We ran r²SCAN+rVV10 on r²SCAN geometries on the recoil ejection of Si from the surface of bare Si(100), with buckled dimers (p(2×2)) (kick along the outward normal to the Si atom, which has 4 Si-Si bonds to the surface and lies 1.46 Å below the highest atom, 1.18 nm² cell at 0 K) (remark: the same calculation in r2SCAN missed its lab check on differences between elements' cohesive energies) and found that its unrelaxed removal energy of neutral Si (all atoms fixed) is 8.23 eV.